Calculated properties

- YCu3O2(SeO3)2Cl (Pmmn): r2SCAN+U density 4.78 g/cm³, energy above competing phases -20 meV/atom
- GaZnMn2 (P4/mmm, tetragonal): r²SCAN density 7.14 g/cm³, energy above competing phases -14 meV/atom, cohesive energy 2.88 eV/atom, states at Fermi level 0.40 per eV per atom
- K2AuP (Cmcm): r²SCAN density 4.54 g/cm³, energy above competing phases -60 meV/atom, cohesive energy 2.73 eV/atom
- Ga2BeO4 (Pnma, orthorhombic): r2SCAN+U density 5.59 g/cm³, energy above competing phases 7 meV/atom
- trirutile nickel antimonate: r2SCAN+U density 6.58 g/cm³, energy above competing phases -163 meV/atom
- HgPrCsTe3 (Cmcm, orthorhombic): r2SCAN+rVV10 density 6.19 g/cm³, energy above competing phases -29 meV/atom
- KTmS2 (R-3m): r2SCAN+rVV10 density 4.59 g/cm³, energy above competing phases -223 meV/atom
- GaCoMn2 (Imm2, orthorhombic): r²SCAN density 7.56 g/cm³, energy above competing phases 40 meV/atom, cohesive energy 3.74 eV/atom, states at Fermi level 0.29 per eV per atom
- ZnTi4N2 (P6_3/mmc, hexagonal): r²SCAN density 5.30 g/cm³, energy above competing phases 52 meV/atom, cohesive energy 5.50 eV/atom, states at Fermi level 0.45 per eV per atom
- In9Au4Nd11 (Cmmm, orthorhombic): r²SCAN density 8.63 g/cm³, energy above competing phases -9 meV/atom, states at Fermi level 0.64 per eV per atom
- Co8Mn (I4/mmm, tetragonal): r²SCAN density 8.73 g/cm³, cohesive energy 4.54 eV/atom, states at Fermi level 0.58 per eV per atom
- Ta2NbO7F (Cmmm): r²SCAN density 7.33 g/cm³, energy above competing phases 11 meV/atom, cohesive energy 7.01 eV/atom
- CdClF (R-3m): r2SCAN+rVV10 density 4.93 g/cm³, energy above competing phases 4 meV/atom, cohesive energy 3.15 eV/atom
- Ra5MoN5 (C2/m): r2SCAN+rVV10 density 7.07 g/cm³, energy above competing phases -8 meV/atom, cohesive energy 4.32 eV/atom
- SnAg2Tl2Te4 (Fmm2, orthorhombic): r²SCAN density 7.27 g/cm³, energy above competing phases -3 meV/atom, cohesive energy 2.73 eV/atom
- ordered Mg0.25Cd0.25Zn0.5S (I-4, tetragonal): r²SCAN density 3.79 g/cm³, energy above competing phases 17 meV/atom, cohesive energy 3.29 eV/atom